Calculated properties

compound & symmetry & system & theory & remark & result \\
\hline
BiCu3S3 & P212121 & element: Cu, temperature: 600, vacancies: 0 & PET-MAD corrected by r²SCAN, by classical dynamics & - & log tracer diffusion coefficient of Cu (or its upper limit) at 600 K in the perfect crystal -5.77 log₁₀ of cm²/s; log10 of Cu's ionic conductivity (or its upper limit) at 600 K in the perfect crystal, in dynamics under a potential corrected by DFT -0.78 S/cm; activation energy of Cu's diffusion in the perfect crystal, in dynamics under a potential corrected by DFT 0.33 eV \\
KCu$_5$S$_3$ & Cmcm & element: Cu, temperature: 600, vacancies: 0 & PET-MAD corrected by r²SCAN, by classical dynamics & - & log tracer diffusion coefficient of Cu (or its upper limit) at 600 K in the perfect crystal -5.15 log₁₀ of cm²/s; log10 of Cu's ionic conductivity (or its upper limit) at 600 K in the perfect crystal, in dynamics under a potential corrected by DFT 0.23 S/cm; activation energy of Cu's diffusion in the perfect crystal, in dynamics under a potential corrected by DFT 0.16 eV \\
Cu$_6$TeS$_2$ & Fd$\bar{3}$m & element: Cu, temperature: 600, vacancies: 0 & PET-MAD corrected by r²SCAN+rVV10, by classical dynamics & - & log tracer diffusion coefficient of Cu (or its upper limit) at 600 K in the perfect crystal -4.83 log₁₀ of cm²/s; log10 of Cu's ionic conductivity (or its upper limit) at 600 K in the perfect crystal, in dynamics under a potential corrected by DFT 0.57 S/cm; activation energy of Cu's diffusion in the perfect crystal, in dynamics under a potential corrected by DFT 0.16 eV \\
Cu$_8$P$_2$S$_5$ & Pmn2$_1$ & element: Cu, temperature: 600, vacancies: 0 & PET-MAD corrected by r²SCAN, by classical dynamics & - & log tracer diffusion coefficient of Cu (or its upper limit) at 600 K in the perfect crystal -6.15 log₁₀ of cm²/s; log10 of Cu's ionic conductivity (or its upper limit) at 600 K in the perfect crystal, in dynamics under a potential corrected by DFT -1.07 S/cm; activation energy of Cu's diffusion in the perfect crystal, in dynamics under a potential corrected by DFT 0.46 eV \\
Cu$_2$ZnO$_4$ & I4$_1$/amd & - & PET-MAD corrected by r²SCAN+U, by classical dynamics & an upper limit & log tracer diffusion coefficient of Cu (or its upper limit) at 600 K in the perfect crystal -7.99 log₁₀ of cm²/s; log10 of Cu's ionic conductivity (or its upper limit) at 600 K in the perfect crystal, in dynamics under a potential corrected by DFT -3.09 S/cm \\
Cu2Se & P-1 & element: Cu, temperature: 600, vacancies: 0 & PET-MAD corrected by r²SCAN, by classical dynamics & - & log tracer diffusion coefficient of Cu (or its upper limit) at 600 K in the perfect crystal -5.32 log₁₀ of cm²/s \\
Cu$_{13}$Se$_2$S$_5$ & P2$_1$ & element: Cu, temperature: 600, vacancies: 0 & PET-MAD corrected by r²SCAN, by classical dynamics & - & log tracer diffusion coefficient of Cu (or its upper limit) at 600 K in the perfect crystal -5.08 log₁₀ of cm²/s; activation energy of Cu's diffusion in the perfect crystal, in dynamics under a potential corrected by DFT 0.20 eV \\
Cu$_2$S & P$\bar{3}$1c & element: Cu, temperature: 600, vacancies: 0 & PET-MAD corrected by r²SCAN, by classical dynamics & - & log tracer diffusion coefficient of Cu (or its upper limit) at 600 K in the perfect crystal -5.01 log₁₀ of cm²/s; log10 of Cu's ionic conductivity (or its upper limit) at 600 K in the perfect crystal, in dynamics under a potential corrected by DFT 0.33 S/cm; activation energy of Cu's diffusion in the perfect crystal, in dynamics under a potential corrected by DFT 0.19 eV \\
Sr$_3$Cu$_4$Tc$_2$O$_5$S$_4$ & C2/m & element: Cu, temperature: 600, vacancies: 0 & PET-OMat corrected by r²SCAN, by classical dynamics & - & log tracer diffusion coefficient of Cu (or its upper limit) at 600 K in the perfect crystal -5.41 log₁₀ of cm²/s; log10 of Cu's ionic conductivity (or its upper limit) at 600 K in the perfect crystal, in dynamics under a potential corrected by DFT -0.47 S/cm; activation energy of Cu's diffusion in the perfect crystal, in dynamics under a potential corrected by DFT 0.25 eV \\